Simulation summary

rSCAN gives Pb4Si5Ge3 (P3m1) (remark: doubtful: it includes the strain energy of another functional's geometry) an E_mix (ref. PbGe2 and PbSi2, both P-6m2) of 16.46 meV atom⁻¹.